Calculations on Ag substituting for Hf at the I2 intrinsic stacking fault on (0001) in Hf (hafnium metal) (space group P6_3/mmc) with r²SCAN yield a nearest-neighbour distance of Ag at the site closest to the fault plane of 3.143 Å, a distance between Ag and its closest neighboring atom, far from the fault of 3.109 Å and a relaxation volume Ω_rel in the bulk-like region distant from the fault of -5.6 Å³.

With r²SCAN, we obtain for Si-site Ag impurity at the 30-degree Shockley partial dislocation in Si (elemental silicon) (space group Fd-3m) (Burgers vector 1/6⟨112⟩, line along ⟨110⟩, glide plane (111), core structure: glide set, with its core atoms paired along the line, one defect per 15.4 Å of line) a shortest bond length of Ag at the dislocation core in the -1 charge state of 2.42 Å, a net atomic charge of Ag at the dislocation core from Löwdin population analysis, charge state -1 of 0.73 e, a distance of the lowest-energy site from the dislocation core centre, charge state -1 of 2.0 Å and an excess Voronoi volume, in the undecorated dislocation core, of the lowest-energy site for defect charge -1 of 8.2 %.